DFT results

ferroelectric o-phase (Pca21) HfO2 (001) layer between two grounded Ti-terminated TiN (111) contacts, 8 cation planes thick, rock-salt TiN strained to fit the film, abrupt single-domain model, polarization counted from cubic fluorite, with 1 O removed for each outermost cation at its top interface, polarized toward the top interface | r2SCAN+rVV10 (remark: not checked against measurements) | out-of-plane zero-field polarization of the structure in the film's middle (counted from cubic fluorite) 47.8 μC/cm² | electric displacement field in the film's middle 45.9 μC/cm² | out-of-plane strain in the film's middle (relative to the bulk at the same in-plane lattice) 0.2 % | mean out-of-plane polar cation-anion offset in the bulk 0.29 Å
a shorted capacitor of polar (Pca21) ZrO2 (111) between Ru(0001) electrodes, 6 cation planes thick, hcp Ru strained to fit the film, abrupt single-domain model, polarization counted from cubic fluorite, with 1/2 F added for each outermost cation at its top interface, polarized away from the top interface | r2SCAN+rVV10 (remark: not checked against measurements) | out-of-plane zero-field polarization of the structure in the film's middle (counted from cubic fluorite) 33.9 μC/cm² | electric displacement field in the film's middle 34.6 μC/cm² | out-of-plane strain in the film's middle (relative to the bulk at the same in-plane lattice) -0.1 % | mean out-of-plane polar cation-anion offset in the bulk 0.17 Å
a shorted capacitor of tetragonal (P4mm) PbZr0.5Ti0.5O3 (001) between Ir(001) electrodes, 17 cation planes thick, ending in (Zr,Ti)O2, ordered alloy, fcc Ir strained to fit the film, abrupt single-domain model | r2SCAN+rVV10 (remark: not checked against measurements; carriers spilled into the film in r2SCAN+rVV10, so barriers and fields reflect a pinned band edge, not the interface) | out-of-plane zero-field polarization of the structure in the film's middle 75.8 μC/cm² | electric displacement field in the film's middle 73.8 μC/cm²
a shorted capacitor of tetragonal (P4mm) BaTiO3 (001) on SrO-ended SrRuO3(001) and under TiN(001), 17 cation planes thick, ending in TiO2, cubic perovskite SrRuO3 and rock-salt TiN strained to fit the film, abrupt single-domain model, polarized away from the top interface, reached by spontaneous reversal from the opposite polarity | r2SCAN+rVV10 (remark: not checked against measurements; the top electrode is strained by up to 6.1%; carriers spilled into the film in r2SCAN+rVV10, so barriers and fields reflect a pinned band edge, not the interface) | out-of-plane zero-field polarization of the structure in the film's middle 35.3 μC/cm²
Mo/o-Hf0.5Zr0.5O2/Mo stack in short circuit ((001)-oriented Pca2_1 film, (110)-oriented metal), 8 cation planes, ordered cation sublattice, film's in-plane lattice imposed on bcc Mo, abrupt monodomain model, top interface with Sc on all outermost cation sites and a deficit of 1/2 O per such site, P (from cubic fluorite) pointing toward the bottom interface | r2SCAN+rVV10 (remark: not checked against measurements) | out-of-plane zero-field polarization of the structure in the film's middle (counted from cubic fluorite) 44.1 μC/cm² | electric displacement field in the film's middle 41.4 μC/cm² | out-of-plane strain in the film's middle (relative to the bulk at the same in-plane lattice) 0.2 % | mean out-of-plane polar cation-anion offset in the bulk 0.29 Å
a shorted capacitor of polar (Pca21) ZrO2 (001) between W(110) electrodes, 8 cation planes thick, bcc W strained to fit the film, abrupt single-domain model, polarization counted from cubic fluorite, with 1/2 O added and 1/2 H added for each outermost cation at its top interface, polarized away from the top interface | r2SCAN+rVV10 (remark: not checked against measurements) | out-of-plane zero-field polarization of the structure in the film's middle (counted from cubic fluorite) 59.0 μC/cm² | electric displacement field in the film's middle 60.2 μC/cm² | out-of-plane strain in the film's middle (relative to the bulk at the same in-plane lattice) -0.3 % | mean out-of-plane polar cation-anion offset in the bulk 0.29 Å